{"formula": "Tl2DyCl5", "sg": "Pnma", "case": "window: 120 400", "xc": "r2SCAN+rVV10", "differential Raman cross-section per unit volume of the most intense peak between 120 and 400 cm⁻¹ [10⁻⁹ per cm and steradian]": 81.7, "differential Raman cross-section per unit volume summed over all non-LO lines between 120 and 400 cm⁻¹ [10⁻⁹ per cm and steradian]": 385.6, "integrated intensity of the strongest Raman peak between 120 and 400 cm⁻¹ relative to the whole spectrum [%]": 18, "maximum zone-center phonon frequency without the nonanalytic correction [cm^-1]": 261}